Calculated properties

HSE06 + SOC run on ZnS1−xSex (x = 0.9375)/MgS1−xSex (x = 0.0625) heterojunction grown on GaAs(001) finished: conduction band lineup (second layer measured from the first layer) = 0.533 eV, valence band lineup (first layer measured from the second layer) = 1.475 eV, theoretical E_g(first layer) = 2.340 eV, theoretical E_g(second layer) = 4.348 eV
HSE06 + SOC run on GaN/AlxGa1−xN (x = 0.375) heterojunction grown on GaN(0001) finished: conduction band lineup (second layer measured from the first layer) = 0.416 eV, theoretical E_g(first layer) = 3.223 eV, theoretical E_g(second layer) = 3.881 eV
HSE06 + SOC run on In0.5625Al0.4375As0.8125Sb0.1875/GaSb heterojunction grown on GaSb(001) finished: conduction band lineup (second layer measured from the first layer) = 0.344 eV, valence band lineup (first layer measured from the second layer) = -0.549 eV, theoretical E_g(first layer) = 0.795 eV, theoretical E_g(second layer) = 0.589 eV
HSE06 + SOC run on In0.3125Al0.5Ga0.1875N/In0.1875Al0.5Ga0.3125N heterojunction grown on GaN(0001) finished: conduction band lineup (second layer measured from the first layer) = 0.443 eV, theoretical E_g(second layer) = 3.369 eV
HSE06 + SOC run on Si1−xGex (x = 0.25)/Si0.34375Ge0.625Sn0.03125 heterojunction grown on Si0.75Ge0.25(001) finished: conduction band lineup (second layer measured from the first layer) = 0.167 eV, valence band lineup (first layer measured from the second layer) = -0.506 eV, theoretical E_g(first layer) = 1.020 eV, theoretical E_g(second layer) = 0.681 eV
HSE06 + SOC run on Al0.0625Ga0.9375As0.3125P0.6875/In0.1875Al0.3125Ga0.5As heterojunction grown on GaAs0.8125P0.1875(001) finished: conduction band lineup (second layer measured from the first layer) = -0.028 eV, valence band lineup (first layer measured from the second layer) = -0.192 eV, theoretical E_g(first layer) = 1.797 eV, theoretical E_g(second layer) = 1.577 eV
a dielectric-dependent hybrid + SOC run on β-(InxGa1−x)2O3 (x = 0.125)/β-AlGaO3 heterojunction grown on β-Ga2O3(001) finished: conduction band lineup (second layer measured from the first layer) = 1.065 eV, theoretical E_g(first layer) = 4.863 eV, theoretical E_g(second layer) = 6.044 eV
HSE06 + SOC run on In0.375Ga0.625As/Al0.125Ga0.875As on GaP0.5625Sb0.4375(110) finished: conduction band lineup (second layer measured from the first layer) = 0.220 eV, valence band lineup (first layer measured from the second layer) = 0.151 eV, theoretical E_g(first layer) = 0.827 eV, theoretical E_g(second layer) = 1.198 eV
HSE06 + SOC run on MgSe1−xTex (x = 0.125)/HgxCd1−xS (x = 0.1875) heterojunction grown on InP(001) finished: conduction band lineup (second layer measured from the first layer) = -1.436 eV, valence band lineup (first layer measured from the second layer) = 0.122 eV, theoretical E_g(first layer) = 3.040 eV, theoretical E_g(second layer) = 1.727 eV
HSE06 + SOC run on In0.125Ga0.875As0.9375Sb0.0625/GaAs heterojunction grown on GaAs(110) finished: conduction band lineup (second layer measured from the first layer) = 0.117 eV, valence band lineup (first layer measured from the second layer) = 0.191 eV, theoretical E_g(first layer) = 0.997 eV, theoretical E_g(second layer) = 1.304 eV
HSE06 + SOC run on Al0.5625Ga0.4375As0.3125P0.6875/In0.3125Ga0.6875As0.25P0.75 heterojunction grown on GaAs(001) finished: conduction band lineup (second layer measured from the first layer) = 0.109 eV, valence band lineup (first layer measured from the second layer) = -0.208 eV, theoretical E_g(first layer) = 1.830 eV, theoretical E_g(second layer) = 1.732 eV
HSE06 + SOC run on AlxGa1−xAs (x = 0.5)/In0.125Al0.6875Ga0.1875As0.375P0.625 heterojunction grown on Al0.5Ga0.5As(110) finished: conduction band lineup (second layer measured from the first layer) = -0.264 eV, valence band lineup (first layer measured from the second layer) = 0.333 eV, theoretical E_g(first layer) = 1.955 eV, theoretical E_g(second layer) = 2.025 eV
HSE06 + SOC run on GaAs/In0.3125Al0.3125Ga0.375P on GaAs(001) finished: conduction band lineup (second layer measured from the first layer) = 0.152 eV, valence band lineup (first layer measured from the second layer) = 0.589 eV, theoretical E_g(first layer) = 1.304 eV, theoretical E_g(second layer) = 2.045 eV
HSE06 + SOC run on In0.25Al0.125Ga0.625As/Al0.5Ga0.5As0.9375P0.0625 heterojunction grown on GaAs(001) finished: conduction band lineup (second layer measured from the first layer) = 0.454 eV, valence band lineup (first layer measured from the second layer) = 0.342 eV, theoretical E_g(first layer) = 1.155 eV, theoretical E_g(second layer) = 1.951 eV
HSE06 + SOC run on In0.4375Al0.5625As0.375P0.625/GaAs heterojunction grown on GaAs(001) finished: conduction band lineup (second layer measured from the first layer) = -0.191 eV, valence band lineup (first layer measured from the second layer) = -0.523 eV, theoretical E_g(first layer) = 2.019 eV, theoretical E_g(second layer) = 1.304 eV
HSE06 + SOC run on AlxGa1−xSb (x = 0.125)/Al0.9375Ga0.0625As0.25Sb0.75 heterojunction grown on InAs(001) finished: conduction band lineup (second layer measured from the first layer) = 0.183 eV, valence band lineup (first layer measured from the second layer) = 0.488 eV, theoretical E_g(first layer) = 0.733 eV, theoretical E_g(second layer) = 1.404 eV
HSE06 + SOC run on InAs/AlAs0.375Sb0.625 on GaSb(001) finished: conduction band lineup (second layer measured from the first layer) = 1.134 eV, valence band lineup (first layer measured from the second layer) = -0.070 eV, theoretical E_g(first layer) = 0.263 eV, theoretical E_g(second layer) = 1.326 eV
a dielectric-dependent hybrid + SOC run on KTaxNb1−xO3 (x = 0.5)/LaScO3 heterojunction grown on LaScO3(001) (remark: this method failed a lab check: barrier for electrons) finished: conduction band lineup (second layer measured from the first layer) = 2.845 eV
HSE06 + SOC run on AlP/Al0.1875Ga0.8125As on GaAs(001) finished: conduction band lineup (second layer measured from the first layer) = 0.465 eV, valence band lineup (first layer measured from the second layer) = -0.817 eV, theoretical E_g(first layer) = 1.886 eV, theoretical E_g(second layer) = 1.534 eV
a dielectric-dependent hybrid + SOC run on β-(AlxGa1−x)2O3 (x = 0.125)/β-AlGaO3 heterojunction grown on β-Al0.25Ga1.75O3(010) finished: conduction band lineup (second layer measured from the first layer) = 0.840 eV, theoretical E_g(first layer) = 5.310 eV, theoretical E_g(second layer) = 6.194 eV
HSE06 + SOC run on HgxMg1−xSe (x = 0.0625)/ZnxCd1−xSe (x = 0.3125) heterojunction grown on InP(001) finished: conduction band lineup (second layer measured from the first layer) = -0.861 eV, valence band lineup (first layer measured from the second layer) = -0.712 eV, theoretical E_g(first layer) = 3.130 eV, theoretical E_g(second layer) = 1.556 eV
HSE06 + SOC run on Al0.375Ga0.625As0.5625Sb0.4375/Al0.0625Ga0.9375As0.4375Sb0.5625 heterojunction grown on InP(001) finished: conduction band lineup (second layer measured from the first layer) = -0.192 eV, valence band lineup (first layer measured from the second layer) = -0.247 eV, theoretical E_g(first layer) = 1.216 eV, theoretical E_g(second layer) = 0.777 eV
HSE06 + SOC run on In0.5625Al0.4375As/InP on InP(110) finished: conduction band lineup (second layer measured from the first layer) = -0.157 eV, valence band lineup (first layer measured from the second layer) = 0.242 eV, theoretical E_g(first layer) = 1.299 eV, theoretical E_g(second layer) = 1.384 eV
HSE06 + SOC run on In0.0625Al0.9375As0.625Sb0.375/In0.1875Ga0.8125As0.6875Sb0.3125 heterojunction grown on InP(001) finished: conduction band lineup (second layer measured from the first layer) = -0.609 eV, valence band lineup (first layer measured from the second layer) = -0.375 eV, theoretical E_g(first layer) = 1.553 eV, theoretical E_g(second layer) = 0.569 eV